Calculated properties

Q: What does r²SCAN give for As2S2Se (Pnnm)?
A: The shear modulus (Hill average) is 27.05 GPa, the Young's modulus (Hill average) is 60.16 GPa, the highest zone-centre vibration of the computed cell is 334.0 cm⁻¹, the Poisson's ratio (Hill average) is 0.112, the longitudinal speed of sound in a polycrystal is 3.851 km/s and the transverse speed of sound in a polycrystal is 2.546 km/s.

Q: What does r2SCAN-L give for ordered Sr0.5Ca0.5PdSn2Si (C2)?
A: The theoretical band gap is 0.00 eV.

Q: What does HSE06 give for FrK2NbO4 (I-42m) (+1.5% [110]/[001] shear strain)?
A: The theoretical band gap is 5.07 eV.

Q: What does TPSS give for ordered Cd0.875Hg0.125S0.75Se0.25 (P3m1) (remark: doubtful: it includes the strain energy of another functional's geometry)?
A: The formation energy is -0.55 eV per atom.

Task: estimate the r²SCAN result for A15 chromium metal.
Answer: density of states within about 0.2 eV of the Fermi level 0.555 states/eV per atom

Q: What does PBEsol give for Pt3Ag5 (R-3m) (remark: doubtful)?
A: The density of states within about 0.2 eV of the Fermi level is 0.384 states/eV per atom.

Q: What does r²SCAN give for Ag3GeF7 (R3m) (+3% uniaxial strain along [11-20], other dimensions held)?
A: The electron effective mass is 0.47 electron masses.

Task: estimate the PBEsol result for MnPt7 (Cmmm) (ε_biax = +1.5% in the (001) plane).
Answer: magnetic moment 0.55 μB per atom

Q: What does r²SCAN give for Li4SnS4 (lithium orthothiostannate) (I-42m) (remark: doubtful)?
A: The hole mass (harmonic mean over directions) is 0.847 m_e.

Q: What does r²SCAN give for Au3Cu3Ga2 (Pmmm)?
A: The volume is 14.7 Å³ per atom.

Task: estimate the r²SCAN result for CdPb3S3Se (Pmmm).
Answer: volume 25.9 Å³ per atom

Q: What does PBEsol give for kaliochalcite (KH3Cu2S2O10)?
A: The magnetic moment is 0.11 μB per atom.

Task: estimate the OFR2 result for TiPt5P (P4/mmm).
Answer: volume 15.1 Å³ per atom

Task: estimate the LDA result for NbSnPt2S8 (P2/m) (remark: doubtful: it relaxed to a cell whose proportions differ from the given one's by over 8%).
Answer: density of states within about 0.4 eV of the Fermi level 0.245 states/eV per atom

Task: estimate the evGW0@r2SCAN result for Cs3H2F (I4/mmm) (remark: doubtful: differences from other cells or methods may come from unequal k-meshes, smearings or other settings).
Answer: onset of strong absorption (10 per μm) 5.357 eV

Q: What does PBEsol give for Zr2S (P63/mmc) (at 2.5 GPa)?
A: The volume is 19.4 Å³ per atom.